Simulation summary

## YCuTe2 (space group P2/m), Sb substituting for Te (next to 2 Cu), 1 in 16
DFT-r2SCAN results
substitution energy: 1.42 eV

## HfNi2Si2 (space group I4/mmm), As substituting for Si, 1 in 18
r2SCAN+rVV10 results
substitution energy: 0.58 eV

## orthorhombic Re3MoO12 (space group #47), tantalum substituting for rhenium (site 1 of 2), substituted fraction x = 1/6
DFT-PBEsol results
remark: doubtful: two programs disagree under PBEsol
substitution energy: -3.68 eV

## Sn2OF5 (space group C2/m), S substituting for O, 1 in 4
DFT-r2SCAN results
substitution energy: 3.12 eV